formula, system, theory, remark, Arrhenius activation energy of desorption of the gaseous product (250 °C) [eV], log10 of the rate constant of desorption of the gaseous product in s⁻¹ (250 °C)
a-SiO2 slab with 4.1 surface OH per nm², "reaction O-H* + Hf(OtBu)4 → O-Hf(OtBu)3* + tBuOH (Hf(OtBu)4 = tetrakis(tert-butoxo)hafnium) at a full inhibitor layer of acetic acid (bound by AcOH + OH* → C2H3O2* + H2O; 3.4 per nm²), less one molecule per cell,, surface cell area 1.45 nm², p = 10 Pa", transition-state theory on rev-vdW-DF2//r2SCAN+rVV10, not checked against measurements; one patch of a glass that a learned potential made; the separated products may be too high; the slab has a lower form; with estimated vibrations, 0.39, 11.7
β-Si3N4(0001) with 6.0 OH/nm² and 6.0 NH/nm², "reaction O-H* + Hf(NO3)4 → O-Hf(NO3)3* + HNO3, surface cell area 1.50 nm², p = 10 Pa", transition-state theory on ωB97M-V//r2SCAN+rVV10, not checked against measurements; the slab has a lower form, 0.75, 11.9